Simulation summary

CaBi2Te4 (R-3m)
functional: vdW-DF3-opt2
net magnetic moment μ: 0.00 μ_B/atom

Ti2GeC MAX phase (P6_3/mmc, hexagonal), (20-21)-oriented surface
functional: r2SCAN
surface energy σ: 1.99 J/m^2

La2CrO6 (C2/c, monoclinic)
functional: r2SCAN
net magnetic moment μ: 0.00 μ_B/atom

stannum indium sulfide (R3m, rhombohedral), temperature: 600, carriers: holes, doping: 19
functional: r2SCAN
hole drift mobility along the second-best axis at T = 600 K from AMSET: 1 cm² V⁻¹ s⁻¹
POP share of the total hole scattering rate at 600 K (pure crystal): 84 %
hole POP scattering rate at 600 K (undoped crystal): 383.1 per ps
AMSET carrier mobility at a p-type doping level of 10¹⁹ cm⁻³ and T = 600 K: 1 cm² V⁻¹ s⁻¹
σ (p = 10¹⁹ cm⁻³, 600 K, AMSET): 2 S/cm
doping-optimised p-type AMSET power factor along the most favourable axis at 600 K: 7.8 μW/(cm K²)

TiV2C (P4/nmm, tetragonal)
functional: PBEsol
density ρ: 5.70 g cm⁻³
formation energy with respect to competing phases: 50 meV/atom
total density of states (TDOS) at EF: 0.95 per eV per atom

Fe8Rh (I4/mmm, tetragonal)
functional: r2SCAN
ΔEf: -0.07 eV/atom

La4CoSn8 (Pmm2, orthorhombic)
functional: r2SCAN
bulk elastic modulus: 55 GPa

LaRhGa2 (Cmmm, orthorhombic)
functional: PBEsol
density ρ: 7.81 g cm⁻³
formation energy with respect to competing phases: 37 meV/atom
total density of states (TDOS) at EF: 0.76 per eV per atom

Ca6HfS8 (Fm-3m)
functional: HSE06
net magnetic moment μ: 0.00 μ_B/atom

stillwellite-type PrGeBO5 (P3_1, trigonal)
functional: r²SCAN+rVV10
density ρ: 5.32 g cm⁻³
formation energy with respect to competing phases: 7 meV/atom

CaBe2P2 (P-3m1), (10-11) surface
functional: r2SCAN
ionisation energy: 3.90 eV

cristobalite-type BPO4 (I-4)
functional: HSE06
calculated VBM–CBM gap: 9.53 eV